DFT results

Compound & Symmetry & Theory & Result \\
\hline
rhombohedral CaNi & R$\bar{3}$m, rhombohedral & r2SCAN+rVV10 & average atomic basin volume of calcium from Bader analysis 25.0 Å^3; average atomic basin volume of nickel from Bader analysis 23.7 Å^3 \\
monoclinic NaInSn$_{2}$Br$_{8}$ & P2/m, monoclinic & r2SCAN+rVV10 & average QTAIM charge of Na 0.87 e; average QTAIM charge of In 1.53 e; average QTAIM charge of Sn 1.21 e; average QTAIM charge of Br -0.60 e \\